compound & space group & system & measured & theory & remark & result \\
\hline
RuRh & Pmma & - & - & AM05 & - & calculated E$_{gap}$ 0.00 eV \\
KAlC$_2$O$_6$ & R$\bar{3}$ & - & - & DFT-LDA & - & average volume per atom 10.8 Å3/atom \\
Ag$_2$SrCdCl$_6$ & R3 & - & - & GGA-PBEsol & - & calculated E$_{gap}$ 1.91 eV \\
Y$_4$HfRu & P4/mmm & - & - & GGA-PBEsol & without LO-TO splitting & highest Γ-point phonon frequency 185 1/cm \\
NiCu2 & P-3m1 & - & - & HSE & - & average DOS within approximately ±0.2 eV of the Fermi level 0.405 states/eV per atom; average Fermi velocity 6.950 10⁵ m/s \\
RbBaBi & P4/nmm & - & - & GGA-PBEsol & - & E$_f$ -0.68 eV per atom \\
orthorhombic Pd$_2$Rb$_3$KH$_4$ & No. 38 & - & - & DFT-LDA & doubtful: it includes the strain energy of another functional's geometry & formation energy referenced to the I4/mmm phases of Rb$_2$PdH$_2$ and K$_2$PdH$_2$ 3.956 meV per atom \\
Y$_2$CrN & R$\bar{3}$m & - & - & HSE12s & - & lowest zone-centre optic mode frequency (negative when imaginary) 66.47 1/cm \\
ordered VW$_{0.5}$Mo$_{0.5}$ & Fm$\bar{3}$m & lattice fixed to that of Ta$_2$WMo & - & r²SCAN & - & average DOS within approximately ±0.2 eV of the Fermi level 1.052 states/eV per atom; average Fermi velocity 4.627 10⁵ m/s \\
Mn2CoIn & F-43m & - & - & r²SCAN & not the ground state; without LO-TO splitting & highest Γ-point phonon frequency 248 1/cm \\
Ca$_2$Si$_3$ & Immm & - & - & MACE-MPA-0 (machine-learned potential) & without LO-TO splitting & highest Γ-point phonon frequency 286 1/cm \\
CaAl$_2$Si$_2$O$_8$ & P$\bar{3}$ & - & CaAl2Si2O8 (anorthite, P-1): formation enthalpy = -1013.3 kcal/mol, or -3.3802 eV/atom (298 K) & r²SCAN & - & E$_f$ -3.29 eV per atom \\
YCu$_3$Ga$_2$ & Cmmm & - & - & PET-MAD-S 1.6 (machine-learned potential) & - & average volume per atom 15.4 Å3/atom \\
NiAgIn$_4$ & P4/mmm & under 1.5 GPa & - & GGA-PBEsol & - & average volume per atom 20.8 Å3/atom \\
CoPtAl$_2$ & Pmc2$_1$ & - & - & HSE & - & calculated E$_{gap}$ 0.00 eV \\
Cu2AlSi2 & P-3m1 & - & - & r²SCAN & - & E$_f$ 0.14 eV per atom \\